DFT results

Formula  Symmetry  Method  Colour parameter L*  CIE a*  CIE b*  C* (CIELAB color)
intermetallic Pt3CuGa  C2/c, no. 15  r2SCAN  80  1  6  7
Ba3In2Ga2Ge4  P-3m1  r2SCAN  71  -1  -2  2
intermetallic FeRhPd2  P4mm, no. 99  r2SCAN  85  -1  3  3
intermetallic CoRh4ZnGa2  P4/mmm, no. 123  r2SCAN  79  1  1  1
strontium copper iron oxide (Sr3CuFe2O9)  P-3m1, no. 164  r2SCAN+U  52  5  -5  7
thulium palladium silicide (TmPd2Si)  Pnma, no. 62  r2SCAN  77  0.00  5  5
Pd4Ag3Bi2  P-3m1  r2SCAN  77  0.00  4  4
intermetallic YScCuZn  F-43m, no. 216  r2SCAN  71  4  15  16